Simulation summary

At the LAK ΔSCF on r²SCAN geometries level, an O atom (of a hydroxyl; neighbours Zn at 1.93 Å (which has 4 O), Zn at 2.04 Å (4 O), In at 2.23 Å (6 O); H at 0.999 Å; 1.0 Å from the defect) at interstitial H (charge -1; as a hydroxyl; nearest metals Ga at 2.3 Å, Zn at 2.5 Å, Zn at 2.6 Å, In at 3.0 Å and Zn at 3.1 Å) in amorphous InGaZnO4 (cooled at 3 K/ps) (remark: a learned potential made the glass; it may ionize in a larger cell; metals trap two of the electrons, and in HSE06 such forms are almost never as stable as charge +1; without the cell's charged background, about 0.2 eV higher per unit of positive charge) shows an O 1s core-level shift (CLS) from the mean O binding energy in the pristine film of 0.83 eV. According to PBEsol ΔSCF on r²SCAN+rVV10 geometries, an O atom (in OH; bonded to H, and to C of the surface; accepting an H bond from O, donating an H bond to O) of reacted H2O2 (split into CH4O (with CH3 from the slab, with no bond to the surface) and OH (on Si)) on α-cristobalite SiO2(101) with 2.4 OSiMe3 and 2.4 OH per nm² (coverage 0.61 per nm²) (remark: not checked against measurements; one of several forms of this termination; other products may be lower) has a ΔBE(O 1s) vs. O bonded to H and O in H₂O₂(g) of -3.36 eV. According to HSE06 ΔSCF on r²SCAN geometries, an O atom (neighbours In at 2.10 Å (which has 5 O), In at 2.18 Å (6 O), In at 2.25 Å (5 O), In at 2.32 Å (5 O); 1.45 Å from the defect) at an O vacancy holding one H (charge -1; as H on metal; the missing O was bonded to 3 In and 1 Zn; nearest metals Zn at 1.7 Å, In at 2.1 Å, In at 2.4 Å, In at 2.5 Å and In at 3.5 Å) in amorphous indium gallium zinc oxide with an atomic ratio of In:Ga:Zn = 3:1:2 (remark: not checked against measurements; a learned potential made the glass; it may ionize in a larger cell; metals trap two of the electrons, and in HSE06 such forms are almost never as stable as charge +1; without the cell's charged background, about 0.2 eV higher per unit of positive charge) has an O 1s core-level shift (CLS) from the mean O binding energy in the pristine film of -0.52 eV. According to LAK ΔSCF on r²SCAN geometries, an O atom (bonded to 2 Hf at 1.96 to 2.00 Å and 1 Ti at 2.05 Å; 2.9 Å from the defect's centre; 2.0 Å into the monoclinic HfO2(010) from the electrode's outer plane) at O on N's site (in the electrode's outer plane) in a stack of TiN(001)/HfO₂(010)/TiN(001) heterostructure with HfO₂ in the monoclinic phase (remark: atoms' shifts narrowly missed their lab check; one small model of the interface; the stack has a lower, rebuilt form) has an O 1s BE shift vs. the same atom without the defect of 0.08 eV. At the HSE06 ΔSCF on r²SCAN geometries level, the O atom (of those within 4 Å) whose 1s level changes most at an O vacancy holding one H (charge +1) in amorphous indium gallium zinc oxide with an atomic ratio of In:Ga:Zn = 1:1:4 (remark: not checked against measurements; a learned potential made the glass; without the cell's charged background, about 0.2 eV higher per unit of positive charge; some sites include a lasting rearrangement of the glass) shows an O 1s XPS binding-energy shift from the element's mean in the defect-free film (12-site average) of 0.23 eV, an O 1s BE shift vs. the defect-free film's O mean (lowest of 12 sites) of -0.86 eV, a maximum ΔE_B(O 1s) over 12 sites, referenced to the mean for O in the defect-free film of 0.81 eV, a ΔBE(O 1s) vs. the defect-free film's O mean, avg. of the 3 sites bonded to 1 Ga + 3 Zn of 0.22 eV, a ΔBE(O 1s) vs. the defect-free film's O mean, avg. of the 3 sites bonded to 2 In + 2 Zn of 0.48 eV and a mean shift in O 1s core-electron binding energy (ΔCEBE) across the 3 sites whose first coordination shell is 4 Zn, measured from the O average in the defect-free film of 0.21 eV. At the LAK ΔSCF on r²SCAN geometries level, an O atom (of a hydroxyl; neighbours Zn at 1.97 Å (which has 4 O), Zn at 2.05 Å (4 O), Zn at 2.06 Å (4 O); H at 0.980 Å; 0.98 Å from the defect) at interstitial H (charge -1; as a hydroxyl; nearest metals Zn at 2.5 Å, Zn at 2.6 Å, Zn at 2.7 Å, Zn at 3.0 Å and Zn at 3.0 Å) in a-GaZnO (Ga:Zn = 1:5) (remark: a learned potential made the glass; it may ionize in a larger cell; metals trap two of the electrons, and in HSE06 such forms are almost never as stable as charge +1; without the cell's charged background, about 0.2 eV higher per unit of positive charge) shows an O 1s core-level shift (CLS) from the mean O binding energy in the pristine film of 1.62 eV.